Task: estimate the HSE06 with spin-orbit coupling where it matters, at 300 K result for CuHgInTe3 in Cc (carriers: holes).
Answer: HSE06 density-of-states hole mass mdh 0.38 m₀

Q: What does HSE06 with spin-orbit coupling where it matters, at 300 K give for defect chalcopyrite cadmium selenogallate?
A: The HSE06 density-of-states hole mass mdh is 0.68 m₀.

Task: estimate the HSE06 with spin-orbit coupling where it matters, at 300 K result for ordered CdSn0.5Si0.5P2 in I-4.
Answer: HSE06 density-of-states hole mass mdh 0.82 m₀

Task: estimate the HSE06 with spin-orbit coupling where it matters, at 300 K result for CdBeS2 in Pna21.
Answer: HSE06 density-of-states hole mass mdh 1.08 m₀

Task: estimate the HSE06 with spin-orbit coupling where it matters, at 300 K result for ordered Ga0.5Al0.5As0.5P0.5 in R3m.
Answer: HSE06 density-of-states hole mass mdh 0.56 m₀

Task: estimate the HSE06 with spin-orbit coupling where it matters, at 300 K result for RbMgP in P4/nmm (carriers: holes).
Answer: HSE06 density-of-states hole mass mdh 1.57 m₀

Q: What does HSE06 with spin-orbit coupling where it matters, at 300 K give for MgHg2CdSe4 in I-42m?
A: The HSE06 density-of-states hole mass mdh is 0.81 m₀.

Q: What does HSE06 with spin-orbit coupling where it matters, at 300 K give for tetragonal barium tungsten oxide (carriers: holes)?
A: The HSE06 density-of-states hole mass mdh is 5.89 m₀.

Q: What does HSE06 with spin-orbit coupling where it matters, at 300 K give for ordered CuGa0.5Al0.5S2 in I-4?
A: The HSE06 density-of-states hole mass mdh is 1.11 m₀.

Q: What does HSE06 with spin-orbit coupling where it matters, at 300 K give for ordered CuInTe1.5S0.5 in C2?
A: The HSE06 density-of-states hole mass mdh is 0.43 m₀.

Q: What does HSE06 with spin-orbit coupling where it matters, at 300 K give for Ca2Cu2HfS5 in C2/m?
A: The HSE06 density-of-states hole mass mdh is 0.96 m₀.

Q: What does HSE06 with spin-orbit coupling where it matters, at 300 K give for BaHf4N6 in Cmcm?
A: The HSE06 density-of-states hole mass mdh is 2.25 m₀.

Q: What does HSE06 with spin-orbit coupling where it matters, at 300 K give for CuIn3P2Te2 in P-4m2?
A: The HSE06 density-of-states hole mass mdh is 0.30 m₀.

Q: What does HSE06 with spin-orbit coupling where it matters, at 300 K give for wurtzite-stannite Cu2MgSiS4?
A: The HSE06 density-of-states hole mass mdh is 1.31 m₀.

Q: What does HSE06 with spin-orbit coupling where it matters, at 300 K give for Sr2P2Se6 in P21/c?
A: The HSE06 density-of-states hole mass mdh is 2.19 m₀.

Q: What does HSE06 with spin-orbit coupling where it matters, at 300 K give for Sc3InS6 in Fdd2 (carriers: holes)?
A: The HSE06 density-of-states hole mass mdh is 0.97 m₀.

Q: What does HSE06 with spin-orbit coupling where it matters, at 300 K give for chalcopyrite cadmium silicon diarsenide?
A: The HSE06 density-of-states hole mass mdh is 0.30 m₀.

Q: What does HSE06 with spin-orbit coupling where it matters, at 300 K give for Cu2SiTe3 in Cc?
A: The HSE06 density-of-states hole mass mdh is 0.32 m₀.

Task: estimate the HSE06 with spin-orbit coupling where it matters, at 300 K result for CdZn2Se3 in Cc.
Answer: HSE06 density-of-states hole mass mdh 0.92 m₀

Q: What does HSE06 with spin-orbit coupling where it matters, at 300 K give for NdFeO3 in Pnma (carriers: holes) (remark: without spin-orbit coupling)?
A: The HSE06 density-of-states hole mass mdh is 1.83 m₀.

Q: What does HSE06 with spin-orbit coupling where it matters, at 300 K give for AgAsS2 in R-3?
A: The HSE06 density-of-states hole mass mdh is 5.35 m₀.

Task: estimate the HSE06 with spin-orbit coupling where it matters, at 300 K result for BeGeN2 in Pna21.
Answer: HSE06 density-of-states hole mass mdh 1.46 m₀

Q: What does HSE06 with spin-orbit coupling where it matters, at 300 K give for half-Heusler ScPtSb?
A: The HSE06 density-of-states hole mass mdh is 0.52 m₀.

Task: estimate the HSE06 with spin-orbit coupling where it matters, at 300 K result for ordered Mg0.25Cd0.5Zn0.25Se in I-4.
Answer: HSE06 density-of-states hole mass mdh 1.18 m₀